compound & symmetry & case & method & remark & result \\
\hline
tetragonal BaSrIn$_2$Al$_2$Te$_8$ & #89 & - & PBEsol & - & CBM effective mass 0.21 m_e \\
Ga8Te3Se3S2 & Cm & Sn substituting for Ga (site 4 of 8), 1 in 16 & r2SCAN+SOC & doubtful: it includes the strain energy of another functional's geometry & substitutional energy 1.55 eV \\